## amorphous InGaZnO4 quenched at 3 K/ps, O atom (bonded to 1 Ga and 3 Zn; to 2 Ga and 2 Zn without the defect; 2.49 Å from the defect) at an O vacancy holding one H (charge -1; as H on metal; the missing O was bonded to 2 Ga and 2 Zn; nearest metals Zn at 1.3 Å, Zn at 1.6 Å, Ga at 2.3 Å, In at 2.8 Å and Ga at 3.2 Å)
LAK on r2SCAN geometries results
remark: such values missed their lab check; a learned potential made the glass; it may ionize in a larger cell; metals trap two of the electrons, and in HSE06 such forms are almost never as stable as charge +1
nuclear quadrupole coupling constant C_Q of ¹⁷O: 3.22 MHz